First-principles data

| Compound | Symmetry | Case | Theory | Mean atomic volume [Å³ per atom] |
|---|---|---|---|---|
| TaMo2C3 | No. 187 | - | GGA-PBEsol | 10.5 |
| LiBa2AgBr6 | No. 146 | - | vdW-DF | 34.4 |
| YScV2O8 | No. 119 | - | GAM | 12.9 |
| HfCuAl | No. 187 | - | SevenNet-l3i5 (machine-learned potential) | 16.6 |
| Si2SnGe | No. 9 | -1% uniaxial strain along [001] | LDA | 22.8 |
| K3MgZnBiO6 | No. 5 | - | r²SCAN | 13.6 |
| PtRhB2 | I-4m2 | - | OFR2 | 13.4 |
| Ca2PtP | Amm2 | - | GGA-PBEsol | 22.4 |
| InAl3P4 | No. 25 | - | r²SCAN+D3(BJ)-ATM | 21.5 |
| ScPd4InGa2 | No. 123 | - | GGA-PBEsol | 15.7 |
| Pt2AgAu | P2/m | - | rev-vdW-DF2 | 16.2 |
| TaMoInC | No. 187 | - | HSE | 15.0 |